DFT results

crystal, case, method, remark, result
4H-silicon carbide, "As-O pair (As_{Si}–O_{i}), 4H phase, q = -1, Si lattice site with 4 Si–C distances of 1.88–1.89 Å", r²SCAN, such values missed their lab check, "mean initial-state C 1s binding energy shift of 2 atoms at 1.7 Å from the defect centre, relative to the pristine crystal 0.18 eV; mean initial-state Si 2p binding energy shift of 2 atoms at 2.1 Å from the defect centre, relative to the pristine crystal -0.51 eV; initial-state ΔBE(C 1s) vs. defect-free crystal (single atom at r = 2.5 Å from defect center) -1.13 eV; mean initial-state Si 2p binding energy shift of 2 atoms at 2.6 Å from the defect centre, relative to the pristine crystal -0.26 eV; initial-state ΔBE(C 1s) vs. defect-free crystal (single atom at r = 2.7 Å from defect center) 0.54 eV; initial-state ΔBE(C 1s) vs. defect-free crystal (single atom at r = 2.8 Å from defect center) -0.66 eV"
cubic diamond (carbon), "Mg-C pair (Mg_{C}–C_{i}), defect charge of -2", r²SCAN, such values missed their lab check, "mean initial-state C 1s binding energy shift of 2 atoms at 2.6 Å from the defect centre, relative to the pristine crystal -1.78 eV; initial-state ΔBE(C 1s) vs. defect-free crystal (single atom at r = 2.9 Å from defect center) -0.88 eV; mean initial-state C 1s binding energy shift of 2 atoms at 3.0 Å from the defect centre, relative to the pristine crystal -4.53 eV; mean initial-state C 1s binding energy shift of 2 atoms at 3.1 Å from the defect centre, relative to the pristine crystal -1.94 eV; initial-state ΔBE(C 1s) vs. defect-free crystal (single atom at r = 3.3 Å from defect center) -4.32 eV; initial-state ΔBE(C 1s) vs. defect-free crystal (single atom at r = 3.4 Å from defect center) -2.17 eV"